Simulation summary

formula  space group  theory  result
ScZrRhAu  P4mm  r²SCAN  theoretical bandgap 0.00 eV
Cu6Zn2Si  C2/m  r²SCAN  theoretical bandgap 0.00 eV
SrV2O6  P-31m  r²SCAN  bulk modulus B0 110 GPa
Y2FeIr2  Immm  r²SCAN  DOS at the Fermi level 0.60 per eV per atom
MnGeO4  I41md  r2SCAN+U  mean Bader basin volume V_Bader of Mn 6.6 Å3; mean Bader basin volume V_Bader of Ge 6.0 Å3; mean Bader basin volume V_Bader of O 10.8 Å3
AgGa5Al4  C2/m  r²SCAN  single-crystal elastic constant C46 4.3 GPa
C7H6Br2N4Zn  P2_1/c  HSE  theoretical bandgap 4.23 eV
Rb2TaTe3  P-1  r2SCAN+SOC  SOC-induced valence-band spin splitting 0.00 meV; spin-splitting coefficient αVB 0.00 eV Å; conduction-band spin splitting 0.00 meV; linear spin-splitting coefficient of the conduction band 0.00 eV Å